First-principles data

compound & symmetry & case & functional & remark & E$_{form}$ [eV] \\
\hline
orthorhombic Ti$_{3}$WSi$_{8}$ & C222 & V$_{Si}^{×}$ defect (next to 5 Si, 3 Ti and 2 W), 24-atom cell, chemical potentials of the pure elements & LDA & doubtful: it includes the strain energy of another functional's geometry & 2.51 \\
monoclinic ZrTiSe$_{3}$Te & Pm & V$_{Se}^{×}$ defect (site 3 of 6), 24-atom cell, chemical potentials of the pure elements & rev-vdW-DF2 & doubtful: it includes the strain energy of another functional's geometry & 3.34 \\
cubic Ba$_{4}$Cu$_{3}$O$_{6}$Se & Im$\bar{3}$m & Ar$_{i}^{×}$ defect, 28-atom cell, chemical potentials of the pure elements & PBEsol & - & 3.91 \\
rhombohedral Zr$_{3}$TiNb$_{3}$N$_{8}$ & R$\bar{3}$m & V$_{N}^{×}$ defect (6-fold site), 30-atom cell, chemical potentials of the pure elements & r2SCAN & - & 2.82 \\
In3PAs2 & P3m1 & neutral In vacancy (site 3 of 6), 48-atom cell, from the pure elements & r2SCAN & doubtful & 3.75 \\
monoclinic Hf$_{4}$TaNb$_{3}$N$_{8}$ & Pm & Ta$_{Nb}^{×}$ defect (site 1 of 3), 32-atom cell, chemical potentials of the pure elements & r2SCAN & - & 0.11 \\
WCl4 & C2/m & neutral W vacancy, 40-atom cell, Cl-rich & MS-B86bl & doubtful: it includes the strain energy of another functional's geometry & 0.60 \\
monoclinic Sn$_{2}$Ge$_{4}$SeTe$_{5}$ & Pm & Sn$_{Ge}^{×}$ defect (next to 1 Se and 5 Te), 24-atom cell, chemical potentials of the pure elements & r2SCAN & - & -0.40 \\